Calculated properties

Compound, Space group, Case, lab value, Theory, Remark, Result
zincite (zinc(II) oxide), -, "defect pair of indium substituting for zinc and a vacancy on the zinc sublattice, charge +1, spin 1, about Cs symmetry, nucleus: Zn with 4 O at 1.93 to 2.02 Å, 2.02 Å from the atom with the most spin, mean of 2 alike", -, PBEsol on HSE06 geometries, -, eQV_zz/h (⁶⁷Zn) 8.72 MHz; N↑ − N↓ in the atom's Voronoi cell 0.019 electrons
Nb, Im-3m, -, electron–phonon coupling constant = 1.16 (femtosecond pump-probe reflectivity), DFT-PBEsol, not checked against measurements, e-ph coupling constant 1.37; transport electron-phonon coupling constant λtr 1.25; Allen-Dynes logarithmic average phonon frequency 12.1 meV
wurtzite gallium(III) nitride, "P63mc, no. 186", "N vacancy, +3 charge state, 1 × 10²⁰ defects per cm³, at 300 K within the relaxation time approximation, excluding scattering by free carriers", -, r2SCAN + T-matrix and Boltzmann transport, this method missed its lab check on dopants that give free carriers; the defect's scattering is probably a little low; a lower structure may have been missed; this charge state may not be the stable one, upper cutoff frequency for 50% of the cumulative phonon thermal conductivity 1.9 THz; phonon mean free path at 50% cumulative thermal conductivity 700 nm
hydroxyl-covered β-Ga2O3(010) slab with 5.8 terminal and 5.8 bridging OH per nm² of surface, -, "N atom (in C6H18HfN3; bonded to 2 C and Hf, and to Ga of the surface) of the adsorbed product of the step O-H* + Hf(NMe2)4 → O-Hf(NMe2)3* + HNMe2, θ = 0.73 nm⁻²", -, PBEsol ΔSCF on r2SCAN+rVV10 geometries, not checked against measurements; the product may have lower forms, N 1s XPS chemical shift vs. N bonded to 2 C and one Hf in gaseous tetrakis(dimethylamido)hafnium -0.30 eV